KYSiSe4 [C2/m, #12]; r2SCAN+rVV10; computed direct band gap: 2.23 eV
Cs3LuCl6 [R-3c, #167]; hybrid DFT (HSE06); computed direct band gap: 6.49 eV; density: 3.25 g/cm³; E_hull (compound itself excluded from the hull): -19 meV per atom
CoB2O3F2 [Cmc2_1, #36]; r2SCAN+U+rVV10; computed direct band gap: 3.97 eV
MgTi(BO3)2 [R-3, #148]; r2SCANh; computed direct band gap: 4.35 eV; density: 3.49 g/cm³
LaLuN2 [R-3m]; hybrid DFT (HSE06); computed direct band gap: 1.13 eV; density: 8.95 g/cm³; E_hull (compound itself excluded from the hull): 83 meV per atom
Li2AgAsSe4 [I-4]; hybrid DFT (HSE06); computed direct band gap: 1.96 eV
FeCoP3S [P2_1, #4]; hybrid DFT (HSE06); computed direct band gap: 1.72 eV
KIn(CN2)2 [C2/m, #12]; hybrid DFT (HSE06); computed direct band gap: 3.85 eV